A free-standing 2D crystal of Bi$_6$SSe$_2$Te$_6$ was studied in PBEsol (remark: doubtful), where its VBM depth below vacuum equals 5.42 eV.
Within PBEsol, a free-standing 2D crystal of GeSc$_2$Te$_4$ is found to have a VBM depth below vacuum of 5.29 eV.
Within HSE06@PBE, a free-standing 2D crystal of ordered BiBr$_{0.5}$I$_{0.5}$Cl$_2$ (remark: doubtful) is found to have a VBM depth below vacuum of 7.81 eV.
Within vdW-DF2, a sheet of CdI2 (+4% biaxial strain in its plane) is found to have a VBM depth below vacuum of 6.90 eV.